Simulation summary

tetragonal CuCdZnAlTe4 [No. 82] by PBEsol, with HSE06's band energies => share of electron resistivity from LA and TA phonon scattering (nearest 5%) 5 %, electron momentum scattering time 110 fs, mobility of electrons along the most favourable axis, calculated with full matrix elements 1400 cm² V⁻¹ s⁻¹, absolute value of the Seebeck coefficient S at n = 10¹⁸ cm⁻³ (n-type, same model) 210 uV/K, HSE06 electron DOS effective mass 0.13 mₑ, μ_n in the basal plane of a hexagonal, trigonal or tetragonal structure 1400 cm² V⁻¹ s⁻¹
tetragonal CuBe2BS4 [No. 121], carriers: electrons by PBEsol, with HSE06's band energies => share of electron resistivity from LA and TA phonon scattering (nearest 5%) 15 %, HSE06 electron DOS effective mass 0.47 mₑ
rhombohedral SmBi3O6 [No. 146] by PBEsol, with HSE06's band energies => share of electron resistivity from LA and TA phonon scattering (nearest 5%) 5 %, electron momentum scattering time 8 fs, mobility of electrons along the most favourable axis, calculated with full matrix elements 19 cm² V⁻¹ s⁻¹, absolute value of the Seebeck coefficient S at n = 10¹⁸ cm⁻³ (n-type, same model) 580 uV/K, HSE06 electron DOS effective mass 3.13 mₑ, μ_n in the basal plane of a hexagonal, trigonal or tetragonal structure 19 cm² V⁻¹ s⁻¹
wurtzite AgI by PBEsol, with HSE06's band energies => share of electron resistivity from LA and TA phonon scattering (nearest 5%) 0.00 %, electron momentum scattering time 27 fs, mobility of electrons along the most favourable axis, calculated with full matrix elements 230 cm² V⁻¹ s⁻¹, absolute value of the Seebeck coefficient S at n = 10¹⁸ cm⁻³ (n-type, same model) 310 uV/K, HSE06 electron DOS effective mass 0.21 mₑ, ρ_acoustic/ρ_total for holes, to the nearest 5% 5 %
rhombohedral InGaO3 [No. 148], carriers: electrons by PBEsol, with HSE06's band energies => share of electron resistivity from LA and TA phonon scattering (nearest 5%) 0.00 %, HSE06 electron DOS effective mass 0.23 mₑ
trigonal SrAl2C2 [No. 164], carriers: electrons by PBEsol, with HSE06's band energies => share of electron resistivity from LA and TA phonon scattering (nearest 5%) 10 %, HSE06 electron DOS effective mass 1.03 mₑ
tetragonal CuBS2 [No. 122], carriers: electrons by PBEsol, with HSE06's band energies => share of electron resistivity from LA and TA phonon scattering (nearest 5%) 25 %, HSE06 electron DOS effective mass 0.41 mₑ
BaSrZn4P4 [P-3m1], carriers: electrons by PBEsol, with HSE06's band energies => share of electron resistivity from LA and TA phonon scattering (nearest 5%) 5 %, HSE06 electron DOS effective mass 1.48 mₑ
RbPrCdS3 [P63mc], carriers: electrons by PBEsol, with HSE06's band energies => share of electron resistivity from LA and TA phonon scattering (nearest 5%) 0.00 %, HSE06 electron DOS effective mass 0.29 mₑ
alpha-PbO by PBEsol, with HSE06's band energies => share of electron resistivity from LA and TA phonon scattering (nearest 5%) 10 %, electron momentum scattering time 33 fs, mobility of electrons along the most favourable axis, calculated with full matrix elements 160 cm² V⁻¹ s⁻¹, absolute value of the Seebeck coefficient S at n = 10¹⁸ cm⁻³ (n-type, same model) 370 uV/K, HSE06 electron DOS effective mass 0.59 mₑ, ρ_acoustic/ρ_total for holes, to the nearest 5% 15 %
Zn4GeO6 [P3], carriers: electrons by PBEsol, with HSE06's band energies => share of electron resistivity from LA and TA phonon scattering (nearest 5%) 5 %, HSE06 electron DOS effective mass 0.31 mₑ
tetragonal MgSnSb2 [No. 122], carriers: electrons by PBEsol, with HSE06's band energies => share of electron resistivity from LA and TA phonon scattering (nearest 5%) 5 %, HSE06 electron DOS effective mass 0.48 mₑ
cubic ordered In0.25Al0.75Sb [No. 215] by PBEsol, with HSE06's band energies => share of electron resistivity from LA and TA phonon scattering (nearest 5%) 5 %, electron momentum scattering time 120 fs, mobility of electrons along the most favourable axis, calculated with full matrix elements 690 cm² V⁻¹ s⁻¹, absolute value of the Seebeck coefficient S at n = 10¹⁸ cm⁻³ (n-type, same model) 320 uV/K, HSE06 electron DOS effective mass 0.31 mₑ, n-type weighted mobility μ_n(m_d*/m_0)^(3/2) 120 cm² V⁻¹ s⁻¹
rhombohedral TbBiO3 [No. 161] by PBEsol, with HSE06's band energies => share of electron resistivity from LA and TA phonon scattering (nearest 5%) 30 %, electron momentum scattering time 10 fs, mobility of electrons along the most favourable axis, calculated with full matrix elements 25 cm² V⁻¹ s⁻¹, absolute value of the Seebeck coefficient S at n = 10¹⁸ cm⁻³ (n-type, same model) 500 uV/K, HSE06 electron DOS effective mass 1.47 mₑ, μ_n in the basal plane of a hexagonal, trigonal or tetragonal structure 22 cm² V⁻¹ s⁻¹
tetragonal BeAl2C2 [No. 115], carriers: electrons by PBEsol, with HSE06's band energies => share of electron resistivity from LA and TA phonon scattering (nearest 5%) 25 %, HSE06 electron DOS effective mass 0.63 mₑ
tetragonal ZnGa2GeAs4 [No. 121], carriers: electrons by PBEsol, with HSE06's band energies => share of electron resistivity from LA and TA phonon scattering (nearest 5%) 10 %, HSE06 electron DOS effective mass 0.06 mₑ
rhombohedral TlYSe2 [No. 166], carriers: electrons by PBEsol, with HSE06's band energies => share of electron resistivity from LA and TA phonon scattering (nearest 5%) 10 %, HSE06 electron DOS effective mass 3.12 mₑ
rhombohedral InSiSe3 [No. 148], carriers: electrons by PBEsol, with HSE06's band energies => share of electron resistivity from LA and TA phonon scattering (nearest 5%) 0.00 %, HSE06 electron DOS effective mass 0.16 mₑ
tetragonal Be2Si2C3 [No. 119], carriers: electrons by PBEsol, with HSE06's band energies => share of electron resistivity from LA and TA phonon scattering (nearest 5%) 15 %, HSE06 electron DOS effective mass 0.52 mₑ
alpha-MgH2 [No. 136], carriers: electrons by PBEsol, with HSE06's band energies => share of electron resistivity from LA and TA phonon scattering (nearest 5%) 55 %, HSE06 electron DOS effective mass 1.24 mₑ
tetragonal Cd4BeTe5 [No. 82] by PBEsol, with HSE06's band energies => share of electron resistivity from LA and TA phonon scattering (nearest 5%) 0.00 %, electron momentum scattering time 73 fs, mobility of electrons along the most favourable axis, calculated with full matrix elements 1000 cm² V⁻¹ s⁻¹, absolute value of the Seebeck coefficient S at n = 10¹⁸ cm⁻³ (n-type, same model) 220 uV/K, HSE06 electron DOS effective mass 0.12 mₑ, μ_n in the basal plane of a hexagonal, trigonal or tetragonal structure 990 cm² V⁻¹ s⁻¹
trigonal ordered In0.5Ga0.25Al0.25Se [No. 156], carriers: electrons by PBEsol, with HSE06's band energies => share of electron resistivity from LA and TA phonon scattering (nearest 5%) 20 %, HSE06 electron DOS effective mass 0.17 mₑ
Ag3GeF7 [Cm] by PBEsol, with HSE06's band energies => share of electron resistivity from LA and TA phonon scattering (nearest 5%) 10 %, electron momentum scattering time 5 fs, mobility of electrons along the most favourable axis, calculated with full matrix elements 17 cm² V⁻¹ s⁻¹, absolute value of the Seebeck coefficient S at n = 10¹⁸ cm⁻³ (n-type, same model) 410 uV/K, HSE06 electron DOS effective mass 0.58 mₑ, ρ_acoustic/ρ_total for holes, to the nearest 5% 10 %
Zn2VN3 [Cmc21] by PBEsol, with HSE06's band energies => share of electron resistivity from LA and TA phonon scattering (nearest 5%) 5 %, electron momentum scattering time 57 fs, mobility of electrons along the most favourable axis, calculated with full matrix elements 150 cm² V⁻¹ s⁻¹, absolute value of the Seebeck coefficient S at n = 10¹⁸ cm⁻³ (n-type, same model) 420 uV/K, HSE06 electron DOS effective mass 0.81 mₑ, n-type weighted mobility μ_n(m_d*/m_0)^(3/2) 89 cm² V⁻¹ s⁻¹
PbSb2O6-type CaSb2O6 [No. 162], carriers: electrons by PBEsol, with HSE06's band energies => share of electron resistivity from LA and TA phonon scattering (nearest 5%) 0.00 %, HSE06 electron DOS effective mass 0.41 mₑ